Simulation summary

At the r²SCAN+rVV10//rev-vdW-DF2 level, the reaction SiH3CH3* → CH3* + SiH3* on Ru/Si-terminated CsCl-type RuSi(110) precovered with 2.1 tmm per nm² (0.97 nm² cell, tmm: trimethylenemethane) (remark: the same calculation in rev-vdW-DF2 missed its lab check on clean surfaces' barriers; it may split as it lands; the surface itself rearranges) shows a forward activation barrier from the adsorbed reactant of 2.17 eV. According to r²SCAN+rVV10//rev-vdW-DF2, Cu(hfac)(cod)(ads) → Cu(cyclo[CCH2CH2CHCHCH2CH2CH])(hfac)(ads) + H(ads) on Al-terminated θ-CuAl2(001) bearing 3.8 C2H5 per square nanometre (1.83 nm² cell, cod: 1,5-cyclooctadiene, hfac: hexafluoroacetylacetonate) (remark: the same calculation in rev-vdW-DF2 missed its lab check on clean surfaces' barriers; the layer rearranges into a higher form than its reference, and a lower one may exist; an adsorbed state may be short-lived; it may split as it lands; the barrier may be too high, as the path starts above the reactants' lowest state; the surface itself rearranges) has a forward activation barrier from the adsorbed reactant of 1.79 eV. According to r²SCAN+rVV10//rev-vdW-DF2, *Ru(CH2CHCHCH2)(CO)3 → *Ru(CH2CHCHCH)(CO)3 + *H on Ru(0001) predosed with oxygen to 10.1 atoms nm⁻² (supercell area of 1.59 nm²) (remark: the same calculation in rev-vdW-DF2 missed its lab check on clean surfaces' barriers; a ligand is bound by another atom than usual) has a forward activation barrier from the adsorbed reactant of 0.99 eV. According to optB88-vdW//rev-vdW-DF2, the reaction BH* → B* + H* on Rh(100) (remark: the same calculation in rev-vdW-DF2 missed its lab check; the saddle is mainly another motion than the bond's breaking) has a forward activation barrier from the adsorbed reactant of 0.01 eV.